Calculations on Sn4SPoTe2 (space group Fmm2) with PBEsol yield a volume of 30.7 Å³/atom. With PBEsol, we obtain for RuBi (space group Pnma, orthorhombic) a density of states within about 0.4 eV of the Fermi level of 0.957 states/eV per atom. With PET-OMat-S (machine-learned potential), we obtain for NiZnGa (space group P4₂/mmc, tetragonal) an elastic constant C44 of 54.40 GPa, a Poisson's ratio (Hill average) of 0.289, a longitudinal speed of sound in a polycrystal of 4.964 km/s, a transverse speed of sound in a polycrystal of 2.703 km/s and an elastic Debye temperature of 362.0 K. With optPBE-vdW, we obtain for ordered BiSeI₀.₅Cl₀.₅ (space group P3m1, trigonal) (1/1 superlattice) a volume of 33.8 Å³/atom. With MS2, we obtain for Ba₂CPNIBr (space group Cm, monoclinic) (1/1 superlattice) an onset of strong absorption (10 per μm) of 3.289 eV, a reflectance at 589 nm of 13.28 %, a refractive index at 589 nm of 2.147, an extinction coefficient at 589 nm of 0.000, a refractive index at 193 nm of 2.014 and an extinction coefficient at 193 nm of 0.965. With r²SCAN, we obtain for Cu₃Ag₃In₂ (space group R-3m, rhombohedral) (2/2 superlattice) a density of 9.494 g/cm³, a mean distance to the nearest neighbour of 2.714 Å, a lattice constant a of 5.740 Å, a lattice constant c of 27.36 Å, a mean distance from Ag to its 12 nearest neighbours of 2.900 Å and a mean distance from Cu to its 12 nearest neighbours of 2.793 Å. With r²SCAN, we obtain for BaSiGe (space group P2/m, monoclinic) (1/1 superlattice) a formation energy of -0.50 eV/atom. Calculations on Pd2AgAl (space group P4/mmm) with r²SCAN+D3(BJ)-ATM yield a formation energy of -0.63 eV/atom. With PET-OMAD-S (machine-learned potential), we obtain for YPtGe₂ (space group Cmcm, orthorhombic) a highest zone-centre vibration of the computed cell of 268.6 cm⁻¹. With r²SCAN, we obtain for AgAlGaS₃Br (space group Pm, monoclinic) (2/2 superlattice) a hole mass (harmonic mean over directions) of 0.937 m_e. With TM, we obtain for Hf₂Rh₃ (space group I4/mmm, tetragonal) a calculated band gap of 0.00 eV. With HSE06, we obtain for Re2S2TeSe (space group Imm2) (1 + 1 superlattice) (remark: doubtful: it includes the strain energy of another functional's geometry) a formation energy of -0.49 eV/atom. Calculations on Cu₃In (space group I4/mmm, tetragonal) with r²SCAN yield a formation energy of 0.01 eV/atom. Calculations on SrAsH (space group R3m, rhombohedral) with PBEsol yield an electron effective mass of 0.34 m_e. Calculations on MoWIrPt₅ (space group Cm, monoclinic) (2/2 superlattice) with LDA yield a density of states within about 0.4 eV of the Fermi level of 0.815 states/eV per atom. With SevenNet-0 (machine-learned potential), we obtain for Ti₄Zn₂ON (space group C2/m, monoclinic) (2/2 superlattice) a bulk modulus of 148 GPa.